bilayer of GaSe-type In2SSe (S-In-In-Se from the bottom) sliding from AbbA BaaB to AbbA CbbC stacking, sites lettered from the bottom, anions in capitals by LDA (remark: not checked against measurements) => peak interlayer shear stress (out of AbbA CbbC stacking) 409 MPa
TiN (space group Fm-3m), atomic copper adsorbed on the (100) surface, unreconstructed, with the step along [010], on the vicinal (501) surface with terraces 10.5 Å wide, one Cu per 8.4 Å of step, with Cu in the terrace's middle, bonded to 1 N of the terrace and 2 Ti of the terrace by PBEsol => z − z(unrelaxed terrace) 1.93 Å, nearest Cu–N separation 2.00 Å
reaction Al(C2H5)3* → Al(C2H5)2* + C2H5* on Al-terminated γ-TiAl(110) precovered with 6.6 I per nm², 1.37 nm² cell by harmonic transition-state theory on RPBE//rev-vdW-DF2 (remark: the surface itself rearranges; may include a further rebuilding of the surface; only an estimate, as no saddle converged; may be too fast, as any rise to the separated fragments isn't counted) => log10 of the reactive sticking probability at 300 °C, assuming no blocking by the layer -29.6
Ru (space group P63/mmc), ordered alloy with Al substituting for 1 of 16 Ru atoms, neutral Ru15Al cell of symmetry P-6m2, in tension along [0001], other stresses relaxed by r2SCAN (remark: run without spin, though a magnetic state lies lower at the highest stress) => deformation energy ΔE at 1% strain in tension 2.0 meV atom⁻¹, deformation energy ΔE at 2.5% strain in tension 12.4 meV atom⁻¹, deformation energy ΔE at 5% strain in tension 47.3 meV atom⁻¹, deformation energy ΔE at 7.5% strain in tension 99.8 meV atom⁻¹, deformation energy ΔE at 10% strain in tension 164.1 meV atom⁻¹, deformation energy ΔE at 12.5% strain in tension 232.2 meV atom⁻¹
AlN(10-10) with one NH2 on each surface Al atom and one H on each surface N atom, N atom (bonded to 2 C and Hf; accepting an H bond from N; one of 3 alike) of intact adsorbed Hf(NMe2)4, coverage 1.08 per nm² by r2SCAN ΔSCF on r2SCAN+rVV10 geometries (remark: its lab check passed, but had no case like this) => BE(N 1s) relative to E_vac of the surface prior to adsorption (single-line experimental calibration) 401.52 eV, binding energy offset of the nitrogen 1s photoemission peak from the substrate's own peak 0.66 eV, initial-state N 1s chemical shift referenced to the substrate signal 0.15 eV, relaxation contribution to the N 1s chemical shift with respect to the substrate peak 0.51 eV
AlAs, H_i defect, net spin 1 μB at charge 0 and 0 μB at charge -1 by HISS (remark: one charge is never the lowest (negative U)) => generalised configuration coordinate offset ΔQ between the 0 and -1 charge states 3.88 amu^½ Å, largest atomic displacement between the 0 and -1 charge states 0.45 Å
amorphous phase of In-Ga-Zn-O with 3:2:1 cation stoichiometry, Ga atom (neighbours O at 1.83, 1.84, 2.06 and 2.30 Å; H at 1.59 Å; nearest metal Zn at 3.00 Å; 1.59 Å from the defect) at an O vacancy holding one H (charge -1; as H on metal; the missing O was bonded to 2 In and 2 Ga; nearest metals Ga at 1.6 Å, In at 2.1 Å, Ga at 2.2 Å, In at 2.8 Å and Zn at 3.4 Å) by r2SCAN (remark: not checked against measurements; a learned potential made the glass; it may ionize in a larger cell; metals trap two of the electrons, and in HSE06 such forms are almost never as stable as charge +1; without the cell's charged background, about 0.2 eV higher per unit of positive charge; with the core hole its sign may differ) => ΔE_B(Ga 1s, initial state) with respect to the pristine-film Ga average -0.13 eV, ΔE_B(Ga 1s, initial state) with respect to the same site in the defect-free cell -0.15 eV
a Ga vacancy with added H near the interface of amorphous Al2O3 on amorphous InGaZnO4, 2.2 Å into the amorphous InGaZnO4 from interface 1 by r2SCAN (remark: one site in one model; the glass itself may hold the carrier; the passivant doesn't stay bonded at the defect; includes a wider rearrangement of the stack; an unsure charge correction; the same calculation in HSE06 missed its lab check) => (+4/+2) charge transition level above the VBM of amorphous InGaZnO4 0.08 eV
a shorted capacitor of polar (Pca21) Hf0.5Zr0.5O2 (001) on Ti-ended TiN(111) and under Ta(110), 8 cation planes thick, ordered alloy, rock-salt TiN and bcc Ta strained to fit the film, abrupt single-domain model, polarization counted from cubic fluorite, at the bottom electrode by LDA on r2SCAN+rVV10 geometries (remark: the same calculation in r2SCAN+rVV10 missed its lab check; includes any change in the interface's bonding) => ΔΦ_B for electrons (P away from electrode − P toward electrode) 0.48 eV
InGaZnO4 in the amorphous state, reaction Zn-O + CH3OH → Zn-OCH3 + H-O of one molecule with one Zn-O bond, at one 1.95 Å bond picked as typical, with the attacked Zn bonded to 4 O, and the leaving O to 2 Zn and 2 In at angles of 93°, 93° and 127° to the bond, in the product by r2SCAN+rVV10 (remark: a learned potential made the glass; other bonds change too; the molecule falls apart with no barrier; the attacked bond doesn't fully break) => net Bader charge of the zinc atom under attack 1.30 e, Bader charge on the leaving O atom -1.30 e, q_Bader(O of the molecule) -1.24 e, AIM charge on the hydrogen atom being transferred 0.64 e
gas-phase dissociative ionization e⁻ + Pt(CO)2(py) → Pt(CO)2⁺ + pyridine + 2 e⁻, py: pyridine by r2SCAN-D4//ωB97X-D3(BJ) (remark: not checked against measurements) => thermodynamic threshold (T = 0 K) 10.08 eV
cubic Y2O3, nearest-neighbor H_i–Ge_Y pair, charge +1, spin 1/2, on the Y site with 6 O at a mean 2.28 Å, about C1 symmetry, nucleus: O with 3 Y at 2.23 to 2.25 Å, 2.59 Å from the atom with the most spin by r2SCAN on HSE06 geometries (remark: this charge is never the stable one) => ¹⁷O C_Q -1.39 MHz, Voronoi atomic spin population ρ 0.083 electrons